PBEsol predicts that Li2ScTa [Pmm2] (-0.75% uniaxial strain along [100]) has a mean carrier speed at the Fermi energy of 3.225 10⁵ m/s, an E(ε) − E(0) of 0.346 meV atom⁻¹ and a stress along the uniaxial loading direction (positive for tension) of -0.702 GPa.
PBE gives Ruddlesden-Popper Ba2PbO4 [I4/mmm] a ρ of 7.001 g/cm^3, an avg. NN distance rNN of 2.305 Å, a lattice parameter a of 4.392 Å, a unit-cell parameter c of 13.43 Å and an average distance from the Pb site to its 6 nearest neighbors of 2.193 Å. When Ba2PbO4 (I4/mmm) is measured, the density is 7.34 g/cm³ (tetragonal) and a = 4.305, c = 13.273 Å (K2MgF4 type).
Stillinger-Weber (force field) predicts that Cd3Hg3S5Te [P3m1, #156] has a Voigt–Reuss–Hill shear modulus of 27.63 GPa, a polycrystalline Young's modulus (Hill) of 72.12 GPa, an elastic stiffness constant C11 of 101.0 GPa, an elastic stiffness constant C12 of 44.64 GPa, an elastic stiffness constant C13 of 39.99 GPa and an elastic stiffness constant C33 of 104.3 GPa.
PBEsol predicts that ZnInAlO4 [Imma, #74] (remark: doubtful) has a hole effective mass (harmonic mean over directions) of 1.381 m_e.